At the r2SCAN+rVV10 level, TlMnGeSe3 (P21/m) shows a mean net atomic charge of Tl from Bader analysis of 0.58 e, a mean net atomic charge of Mn from Bader analysis of 1.15 e, a mean net atomic charge of Ge from Bader analysis of 0.63 e and a mean net atomic charge of Se from Bader analysis of -0.79 e.

According to r2SCAN, Y6PdSi2 (P-62m) has a mean net atomic charge of Y from Bader analysis of 1.30 e, a mean net atomic charge of Pd from Bader analysis of -2.94 e and a mean net atomic charge of Si from Bader analysis of -2.44 e.

At the r2SCAN level, RaPt2O6 (P-31m) shows a mean net atomic charge of Ra from Bader analysis of 1.75 e, a mean net atomic charge of Pt from Bader analysis of 1.82 e and a mean net atomic charge of O from Bader analysis of -0.90 e.

At the r2SCAN level, NiRu5Ga6 (Immm) shows a mean net atomic charge of Ni from Bader analysis of -0.18 e, a mean net atomic charge of Ru from Bader analysis of -0.62 e and a mean net atomic charge of Ga from Bader analysis of 0.54 e.